Calculations on the etch step H2O2(g) → H2O (near the surface, with no covalent bond to it) + O (on the site's own Si and its neighbour Si), with the surface's Si-Si parted (the first reaction of H2O2 near the Si-Si back bond of (*Si)(*SiH)2Si(OH)) on Si(110):H (1 H per top Si) (1.25 nm² cell) with transition-state theory on rev-vdW-DF2//r2SCAN+rVV10 (remark: r2SCAN+rVV10 missed its lab check on barriers; another bond may react more easily) yield a log10 reaction rate (s⁻¹ per free site, from gas, 1 Torr, 25 °C) of -1.8, a log10 reaction rate (s⁻¹ per free site, from gas, 1 Torr, 250 °C) of -0.2, a log10 reaction rate (s⁻¹ per free site, from gas, 1 Torr, 600 °C) of 0.8, a log base 10 of the per-second reaction rate constant of the adsorbed species at 25 °C of 3.3, a log base 10 of the per-second reaction rate constant of the adsorbed species at 250 °C of 7.1 and a log base 10 of the per-second reaction rate constant of the adsorbed species at 600 °C of 9.2. With transition-state theory on RPBE//r2SCAN+rVV10, we obtain for the etch step (*O)SiF3 + H2O(g) → *OH + SiF3(OH)(g) (H2O breaking the last Si-O back bond; once the site has reacted with 2 HF) on OH-terminated α-cristobalite SiO2(101) (4.9 single silanols/nm²) (1.63 nm² cell) (remark: r2SCAN+rVV10 missed its lab check on barriers) a log10 of the rate per empty site in s⁻¹ for gas-phase reactant at 1 Torr crossing the barrier at 25 °C of -17.2, a log10 of the rate per empty site in s⁻¹ for gas-phase reactant at 1 Torr crossing the barrier at 250 °C of -9.1, a log10 of the rate per empty site in s⁻¹ for gas-phase reactant at 1 Torr crossing the barrier at 600 °C of -4.7, a log10 of the kinetic constant in s⁻¹ for the adsorbed molecule passing over the barrier at 25 °C of -9.3 and a log10 of the kinetic constant in s⁻¹ for the adsorbed molecule passing over the barrier at 250 °C of 0.1.